Calculated properties

Q: What does LAK on r²SCAN geometries give for an O atom (bonded to 1 In, 1 Ga and 1 Zn; 2.55 Å from the defect) at an O vacancy holding one H (charge -1; as H on metal; the missing O was bonded to 1 In and 2 Zn; nearest metals Zn at 1.9 Å, In at 2.2 Å, Zn at 2.4 Å, Ga at 3.0 Å and Zn at 3.5 Å) in am-InGaZnO<sub>4</sub> (remark: such values missed their lab check; a learned potential made the glass; metals trap two of the electrons, and in HSE06 such forms are almost never as stable as charge +1)?
A: The C_Q (e²qQ/h) of ¹⁷O is 5.23 MHz.

Q: What does r²SCAN with semicore states give for an O atom (bonded to 2 Ga and 1 Zn at 1.84 to 1.94 Å) in amorphous mixed oxide of indium, gallium and zinc in the atomic proportions 1:3:2 (defect-free, melt-quenched sample 2) (remark: such values missed their lab check; a learned potential made the glass)?
A: The C_Q (e²qQ/h) of ¹⁷O is 4.52 MHz.